First-principles data

- amorphous phase of Co50Ta50, rapidly quenched liquid, ferromagnetic starting configuration, no atomic motion: r²SCAN + Kubo-Greenwood on PBEsol geometries (remark: the same calculation in PBEsol missed its lab check on glasses; some moments ended antiparallel, which may not be the lowest order; this functional tends to overestimate metals' moments; a learned potential made the glass) spin-resolved residual resistivity, spin parallel to the initial moments 310 μΩ-cm, single-channel residual resistivity for spin opposite to the starting moments 340 μΩ-cm
- Ru2Al3 (space group No. 139), anti-site disordering, S = 0.50 on a scale from 0 (random) to 1 (ordered), ferromagnetic start, no lattice vibrations, directional average: PBEsol + Kubo-Greenwood (remark: not checked against measurements; a cell changed shape, which a film might not allow; relaxed without spin) spin-up residual resistivity (spin parallel to the initial moments) 480 μΩ-cm, residual resistivity ρ_↓ of the spin channel antiparallel to the initial magnetic moments 480 μΩ-cm